Calculated properties

According to r²SCAN+rVV10, the reaction O-Si(SiCl3)Cl2* + H2O → O-Si(SiCl3)Cl(OH)* + HCl (co-reactant's ligand exchange; following O-H* + Si2Cl6 → O-Si(SiCl3)Cl2* + HCl; the grafted Si is bonded to one O of the surface; SiCl3 = trichlorosilyl) on amorphous SiO2 surface bearing 4.1 OH groups per nm² (1.45 nm² simulation cell) (remark: one patch of a glass that a learned potential made) has a zero-point correction to the activation barrier (from the adsorbed state) of -0.03 eV, a zero-point correction to the transition-state energy (relative to the separated reactants) of 0.07 eV, a zero-point correction to the adsorption energy before reaction of 0.10 eV and a zero-point correction to the reaction energy (from the separated reactants to the separated products) of -0.04 eV.

According to optB88-vdW//rev-vdW-DF2, the decomposition of surface-bound C2H4 to surface-bound CH2CH and H on Rh(111) with 6.0 coadsorbed CH3C per nm² (periodic surface cell of 1.01 square nanometres) (remark: not checked against measurements) has a reaction energy (each species adsorbed separately) of 0.02 eV.

At the r2SCAN meta-GGA level, an O atom (bonded to 1 In and 3 Zn; 2.40 Å from the defect) at interstitial H (charge -1; as H on metal; nearest metals Zn at 1.6 Å, Zn at 1.9 Å, Zn at 2.1 Å, Zn at 2.3 Å and Zn at 3.0 Å) in amorphous In-Ga-Zn oxide (In:Ga:Zn = 2:1:3) (remark: such values missed their lab check; a learned potential made the glass; usually not the lowest form at this charge) shows a quadrupole coupling C_Q of ¹⁷O of -2.72 MHz and a field-gradient asymmetry η of 0.32.

According to binary-encounter-Bethe (BEB) theory on Hartree-Fock orbitals with an ωB97M-V threshold, gaseous P4 (name: tetraphosphorus) (remark: not checked against measurements) has a peak total electron-impact ionization cross section of 14.5 Å² and an electron energy at the peak of the ionization cross section of 55 eV.

At the ωB97M-V/SMD//B3LYP-D4 with 12 explicit outer waters level, the dication [Sc(C2H5NO2)(OH)(H2O)4]²⁺ in water (pentagonal bipyramidal, singlet, ligand bound by 2 carboxyl O, protonated at amine N; ligand, in any protonation state: glycinate) shows a total intrinsic atomic orbital charge on the outer waters of 0.60 e.

According to rev-vdW-DF2, an antiparallel bilayer of HfSe2 on ZrSe2 sliding from AbC AcB to AbC BaC stacking (sites lettered from the bottom, anions in capitals, strained to a common lattice) (remark: not checked against measurements; sensitive to the choice of valence shells) has an interlayer binding energy (in AbC AcB stacking) of 18.83 meV/Å², a sliding barrier (out of AbC AcB stacking) of 14.55 meV per unit cell, a sliding barrier per area (out of AbC AcB stacking) of 1.194 meV/Å², a sliding barrier (out of AbC BaC stacking) of 11.73 meV per unit cell and a peak interlayer shear stress (out of AbC AcB stacking) of 269 MPa.

At the B2GP-PLYP-D3(BJ)//ωB97X-D3(BJ) level, the gas-phase dissociative ionization e⁻ + GeMe(OMe)3 → Ge(OMe)3⁺ + CH3 + 2 e⁻ (remark: not checked against measurements) shows a thermochemical threshold energy at 0 K of 10.38 eV.

At the rev-vdW-DF2 level, CHC adsorbed on Si-terminated CoSi2(111) (remark: this method missed its lab check) shows a formation energy (against CH4(g) and H2(g)) of 3.26 eV.

According to scalar-relativistic LDA, the ruthenium–tin neutral-atom pair in isolation (lowest state found, E(AB) − E(A) − E(B)) (remark: not checked against measurements) has an interaction energy (0.8 Å apart) of 599.9 eV, an interaction energy (0.9 Å apart) of 372.1 eV, an interaction energy (1 Å apart) of 239.0 eV, an interaction energy (1.1 Å apart) of 155.0 eV, an interaction energy (1.2 Å apart) of 100.0 eV and an interaction energy (1.3 Å apart) of 63.85 eV.

At the r²SCAN+rVV10//rev-vdW-DF2 level, the dissociation step *cyclo[CH2CH2CHCHCH] → *CpH + *H on the (100) surface of CoSi (Co/Si-terminated) (remark: not checked against measurements; the slab's lower magnetic state isn't used) shows a reaction energy (each species adsorbed separately) of 0.41 eV.

According to r²SCAN+rVV10, polar orthorhombic (Pca21) ZrO2 with Ba on 3.12% of the cation sites and compensating vacancies on 1.56% of the O sites (in-plane lattice fixed to the polar phase's (111) plane at 0% biaxial strain, most stable orientation of this phase, one Zr31BaO63 special quasirandom structure) (remark: not checked against measurements) has a calculated band gap (counting any defect levels) of 4.21 eV.

According to HSE06 hybrid DFT, Sc-doped wurtzite AlN with Sc on 25% of cation sites, filling adjacent (0001) planes one after another (fully relaxed Al36Sc12N48 supercell) has a lattice constant a of 3.196 Å and a lattice constant c of 5.118 Å.

According to r²SCAN-D4//ωB97X-D3(BJ), the gas-phase dissociative electron attachment e⁻ + ZrCl2Br → ZrClBr⁻ + Cl (remark: not checked against measurements; a ground state's spin is unsure) has a thermochemical threshold energy at 0 K of 3.91 eV.

According to DFT (PBEsol), (Gd, Ta)-codoped t-HfO2 (P42/nmc) with dopants on 6.25% and 6.25% of cation sites, respectively (fully relaxed, single Hf28Gd2Ta2O64 SQS) (remark: not checked against measurements; the tetragonal cell is distorted, and is tetragonal only on average) has a mean optical permittivity of 5.19.

According to r²SCAN with HSE06 band edges, chlorine incorporated on the silicon sublattice in β-molybdenum disilicide (remark: a charge may not be stable; a further charge may be stable; this method missed its lab check) has a lowest stable charge of -3 e.

At the PBE0-D3(BJ)//ωB97X-D3(BJ) level, the gas-phase dissociative ionization e⁻ + SiF2(OH) → SiF2 + OH⁺ + 2 e⁻ (remark: not checked against measurements) shows a thermochemical threshold energy at 0 K of 16.41 eV.

At the DD-RSH-CAM level, nitrogen incorporated on the fluorine sublattice in rhombohedral yttrium oxyfluoride (R-3m, no. 166) (remark: the carriers may be the host's own; a charge may not be stable; the host's gap may be too wide) shows a transition level above valence band (+4/+3) of 2.37 eV and a transition level below conduction band (+4/+3) of 6.15 eV.

At the RPBE on rescaled r²SCAN geometries level, an interstitial chlorine atom in ditantalum nitride (Ta2N) (P-31m, no. 162) (minimum-energy position, for HCl decomposing to dissolved Cl and free H2) (remark: not checked against measurements; the lowest interstitial has a host atom off its site, which may take a high barrier to reach) shows a solution energy (without zero-point energy) of 6.58 eV and a solution energy (with zero-point energy from r2SCAN) of 6.60 eV.

According to PBEsol on rescaled r²SCAN geometries, a free-standing (111) slab, 0.71 nm thick, of silver (Ag) (Fm-3m, no. 225) (thickness of 3 atomic planes) (remark: this method missed its lab check on elements' work functions) has a work function of 4.64 eV.

At the HSE06 hybrid DFT level, near-interfacial V_O defect with one F atom added, a-Al2O3 on a-InGaZnO4 (in the amorphous InGaZnO4, 0.2 Å away from interface 1) (remark: one site in one model; a lower structure may be missing; includes a wider rearrangement of the stack; not checked against measurements) shows a binding energy (positive if bound) relative to interstitial F 6.3 Å into the amorphous InGaZnO4 (Fermi level at the CBM of amorphous InGaZnO4) of 1.74 eV.

According to ωB97X-D3(BJ), the gas-phase ligand-exchange reaction BCl3 + SiH2I2 → BCl2I + SiH2ClI has a B-I distance (new bond in the first product) of 2.11 Å, a B-I Mayer bond order (new bond in the first product) of 1.32, a Hirshfeld charge on the B in the first product of 0.11 e, a Si-Cl distance (new bond in the second product) of 2.04 Å, a Si-Cl Mayer bond order (new bond in the second product) of 1.18 and a Hirshfeld charge on the Si in the second product of 0.30 e.

At the HSE06 + Boltzmann transport with a constant mean free path level, lutetium nickel borocarbide (LuNi2B2C) (I4/mmm, no. 139) (cell and coordinates from the r²SCAN meta-GGA) (remark: the same calculation in r2SCAN missed its lab check) shows an ordinary weak-field Hall coefficient at 295 K (negative if electron-like) (field along a) of -2.63 ×10⁻¹⁰ m³/C, an ordinary weak-field Hall coefficient at 295 K (negative if electron-like) (field along c) of -2.88 ×10⁻¹⁰ m³/C and an ordinary weak-field Hall coefficient at 295 K (negative if electron-like) (averaged over directions) of -2.72 ×10⁻¹⁰ m³/C.

At the HSE06 hybrid DFT level, hydrogen substituting for oxygen (H_O) in a-InGaZnO4 at a low density of 4.75 g/cm³ (mean over 3 sites with 1 In + 1 Ga + 1 Zn around the site) (remark: a learned potential made the glass; not checked against measurements; the RPA puts such levels lower in energy; some of its traps are shallow in r2SCAN, and may ionise in a larger cell) shows a transition level below conduction band (+1/-1) of -0.06 eV and a transition level below conduction band (+1/-1, after any downhill hop at each charge) of -0.38 eV.

According to CCSD(T)//ωB97X-D3(BJ), the polar dissociation of an isolated WSCl4 molecule to WCl4⁺ and S⁻ by electron impact (remark: not checked against measurements; some of this molecule's thresholds have a large triples correction) has a thermochemical threshold energy at 0 K of 10.20 eV.

According to PBE0-D3(BJ)//ωB97X-D3(BJ), the gas-phase dissociative ionization e⁻ + VMe4 → VMe3⁺ (rearranged) + CH3 + 2 e⁻ (remark: not checked against measurements) has a thermochemical threshold energy at 0 K of 8.66 eV.

At the r²SCAN+rVV10 level, a surface Mo atom (bonded to 10 Mo, and to N of the adsorbate; 0.1 Å above the adsorbate-free surface's top heavy atom; one of 2 alike) beside the adsorbed product of the step SiH3(NiPr2) → SiH3* + NiPr2* on adsorbate-free Mo (110) facet (adsorbed at a surface density of 0.89 × 10¹⁴ per cm²) (remark: the product may have lower forms) shows a shortest bond length Mo-Mo of 2.65 Å, a longest bond length Mo-Mo of 3.20 Å and a bond length Mo-N (to the adsorbate) of 2.22 Å.

At the transition-state theory on r²SCAN+rVV10 level, (cyclopentadienyl)tris(dimethylamido)hafnium adsorbed on a full inhibitor layer of hexanethiol (bound by HexSH → C6H13S* + ½ H2; 6.1 per nm²) on bare (110) face of tungsten (surface cell area 1.48 nm², p = 10 Pa) (remark: not checked against measurements; with estimated vibrations) shows a log10 of the equilibrium fractional coverage by the intact molecule, ignoring reactions (250 °C) of -11.9.

According to rev-vdW-DF2 with HSE06 band edges, niobium incorporated on the hafnium sublattice in monoclinic hafnia (P2_1/c, no. 14) (each chemical potential set to the energy per atom of the pure element) (remark: not checked against measurements) has a formation energy with Fermi level in mid gap of 2.33 eV and a most stable charge with Fermi level in mid gap of 1 e.

According to r2SCAN meta-GGA, a free-standing (10-10) slab, 0.94 nm thick, of ruthenium (Ru) (P6_3/mmc, no. 194) (atomic layers: 8, termination: Ru (both surfaces), as-cut outer layer spacing: 0.78 Å) (remark: not checked against measurements; magnetic here, unlike the bulk, perhaps spuriously) has an excess energy over the bulk crystal (0 K) of 0.576 eV/atom and an excess energy per nominal surface area (0 K) of 3.20 J/m².

According to PBE0-D3(BJ)//ωB97X-D3(BJ), the reaction Zr(NH2)(g) + e⁻ → Zr⁺(g) + NH2(g) + 2e⁻ (remark: not checked against measurements; a ground state's spin is unsure; an atom's spin-orbit lowering may be too small) has a thermochemical threshold energy at 0 K of 10.33 eV.

According to r²SCAN+rVV10//rev-vdW-DF2, CH2CC on Al/Ni-terminated NiAl(110) (remark: the same calculation in rev-vdW-DF2 missed its lab check) has a formation energy (against CH4(g) and H2(g)) of 4.67 eV.

According to scalar-relativistic r²SCAN, the neon–bismuth neutral-atom pair in isolation (positive sign corresponds to δ+ on Bi, lowest electronic state obtained) has a dipole moment (0.25 Å apart) of -5.23 D, a dipole moment (0.3 Å apart) of -2.57 D, a dipole moment (0.35 Å apart) of -1.98 D, a dipole moment (0.4 Å apart) of -1.82 D, a dipole moment (0.45 Å apart) of -0.63 D and a dipole moment (0.5 Å apart) of 0.71 D.